Crystal & Case & Method & Remark & ¹¹⁵In quadrupolar coupling constant C_Q [MHz] \\
\hline
amorphous ternary oxide containing indium and zinc in a mole ratio of 2 to 1 & In atom (bonded to 5 O; 3.86 Å from the defect) at an O vacancy (charge 0; the missing O was bonded to 1 In and 2 Zn; nearest metals Zn at 1.7 Å, In at 1.8 Å, Zn at 2.4 Å, In at 3.5 Å and In at 3.5 Å) & LAK on r2SCAN geometries & such values missed their lab check, which had only other elements; a learned potential made the glass; includes a lasting rearrangement of the glass & 302 \\